Formula	Space group	Case	Functional	Remark	Work function [eV]
(11-20)-oriented Rb<sub>4</sub>PtAs<sub>2</sub> surface	R-3m	14.5 Å thick film	HSE06	-	2.24
(110)-oriented Ti<sub>2</sub>MoCu surface	Fm-3m	4.3 Å thick film	rev-vdW-DF2	-	4.39
Sr6RhSb2	P-62m	(10-10) surface, 22.5 Å film	HSE03	-	2.41
(100)-oriented TiFe<sub>2</sub>Co<sub>5</sub> surface	I4/mmm	7.7 Å thick film	r2SCAN	doubtful	4.72
(100)-oriented MnCoZn<sub>2</sub> surface	I4/mmm	7.3 Å thick film	SOGGA	-	4.30
RhPd	-	(11-20) film, about 10 Å thick, with Li for the outermost Pd	HSE06	-	3.74
(001)-oriented In<sub>3</sub>Te surface	Pnma	6.5 Å thick film	PBEsol	-	4.02
(100)-oriented Fe<sub>2</sub>CoPt surface	I-4m2	5.4 Å thick film	PBEsol	-	4.77
ScCu4P2	R-3m	(11-20) surface, 9.8 Å film	HSEsol	-	4.41
Zr4NiCu	P4/mcc	(101) surface, 8.0 Å film	MS0	-	3.48
(100)-oriented Pt<sub>8</sub>In surface	I4/mmm	4.2 Å thick film	r2SCAN+SOC	-	5.18
(100)-oriented UFeAs<sub>2</sub> surface	P4/nmm	3.9 Å thick film	r2SCAN	doubtful	4.58